DFT results

Compound	Symmetry	Case	Theory	Remark	Result
orthorhombic V$_{5}$Ni	Cmmm, orthorhombic	-	DFT-HSE06	-	theoretical bandgap 0.00 eV
beta-sodium azide	-	carbon substitutional on nitrogen ($\mathrm{C_{N}}$) (4-fold site), 1 in 39	BEEF-vdW	-	total magnetization of the cell 1 μ_B; largest single-site spin moment (m$_{max}$) 0.387 μ_B
(110)-oriented tetragonal Sc$_{5}$NiAg$_{4}$ surface	P4/mmm, tetragonal	9.3 Å film	DFT-r2SCAN	-	work function φ 3.50 eV
orthorhombic Al$_{5}$As$_{3}$Se$_{3}$	Pmm2, orthorhombic	-	rMS-RPBEl	-	mean atomic volume 24.9 Å3/atom
trigonal TiPdGe	P31m, trigonal	platinum substitutional on titanium ($\mathrm{Pt_{Ti}}$), 1 in 9	DFT-HSE06	-	substitution energy E$_{sub}$ 1.47 eV
(110)-oriented orthorhombic YSc$_{2}$Cu surface	Cmcm, orthorhombic	8.5 Å film	DFT-HSE06	-	density of electronic states g(E) within roughly 0.2 eV on either side of the Fermi level 0.849 states/eV per atom
tetragonal NiAu$_{4}$Cu$_{2}$	I4/mmm, tetragonal	neutral antisite gold on the nickel sublattice ($\mathrm{Au_{Ni}}$), 28-atom cell	OFR2	-	density of electronic states g(E) within roughly 0.4 eV on either side of the Fermi level 0.416 states/eV per atom
(10$\bar{1}$1)-oriented rhombohedral MgNi$_{2}$In$_{4}$ surface	R$\bar{3}$m, rhombohedral	7.4 Å film	HSE12s	-	work function φ 4.01 eV
monoclinic Ag$_{2}$HgSiSe$_{2}$Te$_{2}$	C2, monoclinic	neutral native silver interstitial ($\mathrm{Ag_{i}}$), 32-atom cell, from the pure elements	vdW-DF2	doubtful: it includes the strain energy of another functional's geometry	ΔE$_{f}$ 1.85 eV
monoclinic Ga$_{7}$P$_{4}$Sb$_{3}$	Cm, monoclinic	neutral antimony monovacancy ($\mathrm{V_{Sb}}$) (site 2 of 3), 42-atom cell	DFT-r2SCAN	doubtful: the moment doesn't fit the electron count, so bands are partly filled on this k-mesh	theoretical E$_{gap}$ (HOMO-LUMO) 0.000 eV
monoclinic Ba$_{3}$Sc$_{2}$Bi$_{4}$	C2/m, monoclinic	neutral antisite scandium on the bismuth sublattice ($\mathrm{Sc_{Bi}}$) (3-fold site), 27-atom cell, from the pure elements	N12	doubtful: it includes the strain energy of another functional's geometry	ΔE$_{f}$ 3.48 eV
Pd12In3Sb	P4/mmm	-	DFT-r2SCAN	-	density of electronic states g(E) within roughly 0.4 eV on either side of the Fermi level 0.594 states/eV per atom
orthorhombic Ge$_{2}$N$_{2}$O	Cmc2$_{1}$, orthorhombic	-	DFT-HSE06	-	theoretical bandgap 4.53 eV
tetragonal RbCuFCl$_{2}$	I4/mcm, tetragonal	-	DFT (LDA)	doubtful: it includes the strain energy of another functional's geometry	ΔH$_{f}$ -1.60 eV atom⁻¹
Ta2W3Mo4	P-3m1	-	SG4	doubtful	density of electronic states g(E) within roughly 0.2 eV on either side of the Fermi level 0.364 states/eV per atom
tetragonal CaYSe$_{2}$	P4/mmm, tetragonal	sulfur substitutional on selenium ($\mathrm{S_{Se}}$) (next to 4 Ca and 2 Y), 5% S	rMS-RPBEl	-	density of electronic states g(E) within roughly 0.4 eV on either side of the Fermi level 0.301 states/eV per atom
tetragonal Ta$_{2}$Co	I4/mcm, tetragonal	niobium substitutional on tantalum ($\mathrm{Nb_{Ta}}$), 1 in 16	DFT-r2SCAN	-	substitution energy E$_{sub}$ 0.12 eV
(100)-oriented orthorhombic SrSn$_{2}$Te$_{3}$ surface	Immm, orthorhombic	9.1 Å film	DFT (LDA)	-	electron affinity (EA) 3.39 eV
(311)-oriented cubic Mg$_{3}$Ga surface	Pm$\bar{3}$m, cubic	11.7 Å film	DFT-HSE06	-	density of electronic states g(E) within roughly 0.2 eV on either side of the Fermi level 0.345 states/eV per atom
IrP2	P21/c	-	DFT-HSE06	-	theoretical minimum direct energy gap 2.165 eV
(110)-oriented monoclinic K$_{3}$BAs$_{2}$ surface	C2/c, monoclinic	12.6 Å film	DFT (LDA)	-	theoretical bandgap 1.05 eV
cubic Nb$_{3}$Sb$_{2}$Te$_{5}$	I$\bar{4}$3m, cubic	bismuth substitutional on tellurium ($\mathrm{Bi_{Te}}$) (4-fold site), 1 in 20	DFT-r2SCAN	-	unit-cell parameter a 9.905 angstrom; average distance from the dopant site to its 4 nearest neighbors 2.987 angstrom; relative change in mean atomic volume 0.303 %
CaNiRuGe2	I-4m2	neutral N interstitial, 25-atom cell, from the pure elements	DFT (LDA)	doubtful: it includes the strain energy of another functional's geometry	ΔE$_{f}$ -0.14 eV
YScPd2	Fm-3m	(110) surface, 4.8 Å film	vdW-DF3-opt1	doubtful: it includes the strain energy of another functional's geometry	surface energy 1.19 J/m²
cubic YSc$_{7}$	Fm$\bar{3}$m, cubic	neutral scandium monovacancy ($\mathrm{V_{Sc}}$) (next to 10 Sc and 2 Y), 32-atom cell, Y-rich	DFT-r2SCAN	-	ΔE$_{f}$ 2.02 eV
YB4	P4/mbm	S substituting for B (site 2 of 3), 6.25% S	DFT-HSE06	-	density of electronic states g(E) within roughly 0.4 eV on either side of the Fermi level 0.137 states/eV per atom
orthorhombic Rh$_{2}$InP	Pmmn, orthorhombic	-	DFT-r2SCAN	-	unit-cell parameter a 3.553 angstrom; unit cell dimension b 5.627 angstrom; unit cell dimension c 6.541 angstrom
Cu$_{3}$Sn	-	(001) slab, about 10 Å thick, with Ti for the outermost Sn	DFT-HSE06	-	work function φ 3.73 eV
Nb2WS4Se2	Cm	sheet, 1 layer	r2SCAN+D3(BJ)	-	nearest-neighbor distance averaged over all atoms 2.453 angstrom; out-of-plane distance between the outermost atoms 3.258 angstrom; unit-cell parameter a 5.763 angstrom; unit cell dimension b 10.01 angstrom
rhombohedral nickel titanate	R3c, rhombohedral	nitrogen substitutional on oxygen ($\mathrm{N_{O}}$), 1 in 24	DFT-PBEsol	not the ground state	total magnetization of the cell 15 μ_B; largest single-site spin moment (m$_{max}$) 1.506 μ_B
(100)-oriented alpha-vanadium pentoxide surface	Pmmn, orthorhombic	5.3 Å film	DFT-r2SCAN	-	nearest-neighbor distance averaged over all atoms 1.663 angstrom; slab thickness d between the centres of the outermost atoms 5.391 angstrom; shortest interatomic distance 1.570 angstrom
tetragonal Ni$_{9}$Ge$_{2}$As	P4/mmm, tetragonal	bismuth substitutional on germanium ($\mathrm{Bi_{Ge}}$), 1 in 8	DFT-HSE06	-	substitution energy E$_{sub}$ 1.96 eV